Formula & Space group & Theory & Result \\
\hline
orthorhombic CdI & Pnnm & r2SCAN+rVV10 & mean atomic volume 34.7 Å³ per atom \\
rhombohedral B$_{21}$O$_{24}$N$_{5}$ & R32 & HSE06 & formation energy per atom -2.22 eV atom⁻¹ \\